With r2SCAN, we obtain for Cs2RhF6 (No. 164) a formation energy per atom of -2.5 eV/atom. With PBEsol, we obtain for LaO2 (Fm-3m) (remark: doubtful: a missing or small moment may come from starting with too little spin, or none) a formation energy per atom of -2.7 eV/atom. With r2SCAN-L, we obtain for BeZrIrAl (No. 216) an optical absorption threshold at 10 per micron of 1.345 eV, a reflectivity R(λ = 589 nm) of 54.71 %, a refractive index at a wavelength of 589 nm of 5.729, a k at 589 nm of 2.307, a refractive index at a wavelength of 193 nm of 1.879 and a k at 193 nm of 2.738. Calculations on Sc6TeS4 (C2/m) with MACE-MPA-0 (machine-learned potential) yield a formation energy per atom of -1.5 eV/atom.